La3AgGa3Ge2 (lanthanum silver gallium germanide) [P-62m, no. 189]; r2SCAN; mean atoms-in-molecules (AIM) charge on La 1.38 e; mean atoms-in-molecules (AIM) charge on Ag -0.71 e; mean atoms-in-molecules (AIM) charge on Ga -0.30 e; mean atoms-in-molecules (AIM) charge on Ge -1.27 e
La5FeRe3O16 (lanthanum iron rhenium oxide) [P-1, no. 2]; r2SCAN+U; modulus of rigidity (G) 59.9 GPa; Young modulus 158 GPa; Poisson's ratio (μ) 0.32; ρ 7.99 g/cc; modulus of hydrostatic compression 146 GPa; universal anisotropy index A^U 0.32
CoPdPt2 intermetallic [R-3m, no. 166]; r2SCAN; real permittivity ε′ at 633 nm -16; optical dielectric constant (imaginary part, 633 nm) 20
U2Fe12P7 (uranium iron phosphide) [P-6, no. 174]; r2SCAN; Fermi-level DOS including spin-orbit effects 0.32 per eV per atom
KLiCrCl6 (potassium lithium chromium chloride) [C2, no. 5]; r2SCAN+U+rVV10; theoretical VBM–CBM gap 0.1 eV
Bi3ScTi3O12 (bismuth scandium titanium oxide) [Pc, no. 7]; r2SCAN shifted to the HSE06 gap; static refractive index n(0) 2.32; high-frequency dielectric constant 5.39; index of refraction at 589 nm 2.40; birefringence Δn at long wavelengths 0.056; birefringence at 589 nm 0.064; Vd 23
MnAgOTe [P4/nmm, no. 129]; r2SCAN; average Bader volume of Ag 21.7 Å^3; average Bader volume of Mn 11.2 Å^3; average Bader volume of O 14.3 Å^3; average Bader volume of Te 32.3 Å^3
Cs4Rb3AgF8 (cesium rubidium silver fluoride) [C2/m, no. 12]; r2SCAN; hole eff. mass (c direction) 12 mₑ; hole effective mass along b 12 mₑ
ScAg2Bi intermetallic [P4/mmm, no. 123]; r2SCAN; interband contribution to ε2 at 0.5 eV 29; interband contribution to ε2 at 0.75 eV 26; interband contribution to ε2 at 1 eV 25; interband contribution to ε2 at 1.25 eV 26; interband contribution to ε2 at 1.5 eV 31; interband contribution to ε2 at 2 eV 20
LiTl2MoF6 (lithium thallium molybdenum fluoride) [Fm-3m, no. 225]; r2SCAN+U; ΘCW -0.69 K
MnPt15Zn4 intermetallic [P4/mmm, no. 123]; r2SCAN; net magnetization 0.2 μB/atom
Sr(NH3)2I2 [C2/m]; r2SCAN+rVV10 shifted to the HSE06 gap; direct absorption onset at α = 1 μm⁻¹ 5.02 eV; theoretical absorption onset energy minus bandgap 0.09 eV; direct absorption onset at α = 10 μm⁻¹ 5.79 eV; direct-transition absorption coefficient α(589 nm) 0.00 per μm; theoretical maximum power conversion efficiency of a 0.5 μm thick solar cell from direct absorption 0.0 %
CsRb2PbBr5 (cesium rubidium lead bromide) [Immm, no. 71]; r2SCAN + SOC; VB spin splitting 0.00 meV; valence-band linear Rashba/Dresselhaus spin-splitting coefficient 0.00 eV Å; CB spin splitting 0.00 meV; conduction-band spin-splitting coefficient α 0.00 eV Å
Ba2Rh4SnSb3 (barium rhodium tin antimonide) [P-4m2, no. 115]; r2SCAN; Fermi-level DOS including spin-orbit effects 0.62 per eV per atom
LiPaPt2P2 (lithium protactinium platinum phosphide) [P-3m1, no. 164]; HSE06; theoretical band gap including spin-orbit coupling 0.00 eV
rubidium hexafluoroniobate [R-3, no. 148]; r2SCAN; n-type DOS effective mass 27 mₑ; conduction-band effective DOS at room temperature 3.5e+21 cm⁻³; energy difference between the first and second conduction bands 0.00 eV; hole effective mass 25 mₑ; mh* (DOS) 29 mₑ; effective DOS Nv (T = 300 K) 4e+21 cm⁻³
Sc2CrFe5B2 (scandium chromium iron boride) [P4212, no. 90]; r2SCAN; size of the Cr NMR quadrupolar coupling CQ 11.9 MHz; highest nuclear quadrupole resonance frequency of chromium 5.93 MHz; Vzz at the B nucleus 0.15 ×10²¹ V/m²; asymmetry parameter η of the B EFG tensor 0.59; size of the B NMR quadrupolar coupling CQ 0.148 MHz; highest nuclear quadrupole resonance frequency of boron 0.078 MHz
LaMgGeF [P4/nmm]; r2SCAN; pressure coefficient of the band gap dE_g/dP -11.2 meV/GPa; theoretical change in band gap per unit volumetric strain 0.84 eV; theoretical derivative of the smallest direct gap with respect to ln V 0.84 eV; modulus of hydrostatic compression 74.9 GPa
RbGe3P3 [Pmc21, no. 26]; r2SCAN+rVV10; electron effective mass 0.49 mₑ
Cs2AgScI6 (cesium silver scandium iodide) [Fm-3m, no. 225]; r2SCAN+rVV10; Vzz at the Cs nucleus 0.00 ×10²¹ V/m²; Vzz at the Ag nucleus 0.00 ×10²¹ V/m²; Vzz at the Sc nucleus 0.00 ×10²¹ V/m²; Vzz at the I nucleus 28.3 ×10²¹ V/m²; asymmetry parameter η of the I EFG tensor 0.00; size of the I NMR quadrupolar coupling CQ 471 MHz
K2SrMgCl6 (potassium strontium magnesium chloride) [P21/c, no. 14]; HSE06; theoretical VBM–CBM gap 6.8 eV
LiTlMoO4 [Cm]; r2SCAN; me* at 13° from the (100) plane normal 1.6 mₑ; electron effective mass along b 1.8 mₑ; me* at 13° from c 1.8 mₑ
AgTe2F11 [Ima2, no. 46]; r2SCAN; me* along c 2.7 mₑ; electron effective mass along b 8.6 mₑ; effective electron mass in the a direction 43 mₑ
Sr2RuGa3 intermetallic [P63/mmc, no. 194]; r2SCAN; mean atoms-in-molecules (AIM) charge on Sr 1.27 e; mean atoms-in-molecules (AIM) charge on Ru -1.05 e; mean atoms-in-molecules (AIM) charge on Ga -0.50 e